Formula	Theory	Remark	Threshold shift [V]	Added thickness [Å]	Energy per cation from its crystalline oxide [eV]
amorphous SiO2/HfO2 with an oxide layer of 75% Ge and 25% Dy	DFT (r2SCAN)	a learned potential made the glass	-0.140	2.67	0.206